Computed values

When a (100)-oriented YCuAgIn surface in F-43m (a half-occupied layer of CuAg termination above YIn) is calculated with r2SCAN, the surface energy is 1.31 J/m².

We ran r2SCAN+rVV10 on a (010)-oriented CsCuS4 surface in P2_12_12_1 (S termination above CuS) and found that its surface energy is 0.35 J/m².

When a (0001)-oriented Y2Co3Ni surface in R-3m (a half-occupied layer of Ni termination above Y) is calculated with r2SCAN, the surface energy is 1.43 J/m².

We ran r2SCAN on a (0001)-oriented Ba5Er2Al2ZrO13 surface in P6_3/mmc (a half-occupied layer of BaO termination above Al) and found that its surface energy is 1.06 J/m².

When the (110) surface of Ta2O5 in Pbam (ending in O over O and Ta) is calculated with r2SCAN, the surface energy is 0.65 J/m².

We ran r2SCAN on a (10-11)-oriented alpha2-Ti3Al surface (TiAl termination above 2 Ti) and found that its surface energy is 2.25 J/m².

When the (102) surface of C14H14Cl2N4Pb in P2/c (ending in H over H and CH2Cl) is calculated with r2SCAN+rVV10, the surface energy is 0.12 J/m².

When the (001) surface of BaCaSn in Pnma (ending in Ba over Sn) is calculated with r2SCAN, the surface energy is 0.60 J/m².

We ran r2SCAN on a (111)-oriented Mn2VAl surface in Fm-3m (a half-occupied layer of V termination above Mn) and found that its surface energy is 2.38 J/m².

When the (11-20) surface of Sc4RuCu2Ga in R-3m (ending in Sc4RuCu2Ga over Sc4RuCu2Ga) is calculated with r2SCAN, the surface energy is 1.48 J/m².

When the (100) surface of MnFeCuGe2 in Pmma (ending in half a plane of FeGe2 over MnCu) is calculated with r2SCAN, the surface energy is 1.34 J/m².

We ran r2SCAN+U on a (010)-oriented BaMn3(P2O7)2 surface in P2_1/c (O (out of MnO3) termination above PO, O, MnO2 (out of MnO3) and O) and found that its surface energy is 0.69 J/m².

When the (110) surface of Pd3Se in Cmcm (ending in Pd over Se) is calculated with r2SCAN, the surface energy is 1.07 J/m².

We ran r2SCAN on the (111) surface of PtCu3 in Pm-3m (ending in PtCu3 over PtCu3) and found that its surface energy is 1.61 J/m².

We ran r2SCAN on a (110)-oriented Sc6Al2O surface in Fm-3m (a half-occupied layer of Sc termination above Sc2Al2O) and found that its surface energy is 1.61 J/m².

When the (101) surface of NbFeAs in Pnma (ending in NbAs over Nb) is calculated with r2SCAN, the surface energy is 1.70 J/m².

When a (10-10)-oriented CePdTl surface in P-62m (a half-occupied layer of CePdTl termination above Tl) is calculated with r2SCAN, the surface energy is 1.18 J/m².

We ran r2SCAN on a (101)-oriented Mg4Ag3 surface in I4/mmm (a half-occupied layer of Ag termination above Ag and Mg) and found that its surface energy is 1.07 J/m².

We ran r2SCAN on a (001)-oriented MnFeAl2 surface in I4/mmm (a half-occupied layer of Al termination above MnFe) and found that its surface energy is 2.34 J/m².

When a (40-1)-oriented InSbS surface in C2/m (Sb termination above In) is calculated with r2SCAN+rVV10, the surface energy is 0.35 J/m².

When a (100)-oriented Ba2NbWN5 surface in Cmc2_1 (Ba2NbWN5 termination above Ba2NbWN5) is calculated with r2SCAN, the surface energy is 1.03 J/m².

We ran r2SCAN on a (10-11)-oriented B6As surface in R-3m (As termination above B) and found that its surface energy is 2.24 J/m².

When a (001)-oriented CaLaSn surface in I4/mmm (La termination above Sn) is calculated with r2SCAN, the surface energy is 0.64 J/m².

When the (111) surface of Ba2CaReO6 in P-1 (ending in half a plane of Ca over Ba) is calculated with r2SCAN, the surface energy is 1.09 J/m².